First-principles data

r²SCAN predicts that TiNb3CN3 (No. 123) (biaxial ε∥ = -2%, (001) plane) has a strain perpendicular to the (001) plane of 1.045 %.

PBE+D3(BJ) predicts that SrSbSe2F (No. 129) (biaxial ε∥ = +1.2%, (001) plane) has a strain perpendicular to the (001) plane of -1.077 %.

GGA-PBEsol predicts that CuAgAl2Se4 (No. 82) (biaxial ε∥ = -1%, (001) plane) has a strain perpendicular to the (001) plane of 1.337 %.

GGA-PBE gives SnSiC2 (P-4m2) (+2.4% biaxial strain in the (001) plane) a strain perpendicular to the (001) plane of -1.954 %.

GGA-PBEsol gives Sr3CuFe2O6 (P4/mmm) (-1.6% biaxial strain in the (001) plane) a strain perpendicular to the (001) plane of 1.597 %.

GGA-PBE predicts that SrCaCu2O4 (I4/mmm) (-0.5% biaxial strain in the (001) plane) (remark: doubtful) has a strain perpendicular to the (001) plane of 0.217 %.

GGA-PBEsol gives La3Ti2N3O4 (No. 119) (biaxial ε∥ = -4.5%, (001) plane) a strain perpendicular to the (001) plane of 4.952 %.

GGA-PBEsol predicts that ZrSi3O8 (No. 115) (biaxial ε∥ = +3%, (001) plane) has a strain perpendicular to the (001) plane of -4.234 %.

GGA-PBE gives In3AsSb2 (No. 139) (biaxial ε∥ = -1.5%, (001) plane) a strain perpendicular to the (001) plane of 0.734 %.

GGA-PBE gives TiSi2C3 (No. 119) (biaxial ε∥ = +2%, (001) plane) a strain perpendicular to the (001) plane of -1.672 %.

GGA-PBEsol gives MnFePd3Ni3 (No. 115) (biaxial ε∥ = -0.5%, (001) plane) a strain perpendicular to the (001) plane of 0.568 %.

GGA-PBEsol gives VTiTaC3 (No. 107) (biaxial ε∥ = -0.8%, (001) plane) a strain perpendicular to the (001) plane of 0.311 %.

GGA-PBE gives Sr2TiNbO6 (No. 87) (biaxial ε∥ = +2%, (001) plane) a strain perpendicular to the (001) plane of -1.187 %.

DFT-LDA predicts that CoNiSnSi (No. 99) (biaxial ε∥ = -1.5%, (001) plane) has a strain perpendicular to the (001) plane of 2.571 %.

GGA-PBE gives HfZrO4 (No. 115) (biaxial ε∥ = -1%, (001) plane) a strain perpendicular to the (001) plane of 0.447 %.

GGA-PBE predicts that Ba2HfPbO6 (No. 123) (biaxial ε∥ = +2%, (001) plane) has a strain perpendicular to the (001) plane of -1.046 %.